DFT results

At the GFN1-xTB (tight binding) level, TiNbS (P4/nmm, No. 129) (remark: doubtful: it relaxed to a cell whose proportions differ from the given one's by over 8%) shows a lowest zone-center optical phonon frequency (negative if imaginary) of 105.1 cm-1.
At the HSE06 level, MgRuGa (Amm2) shows a lowest zone-center optical phonon frequency (negative if imaginary) of 87.35 cm-1.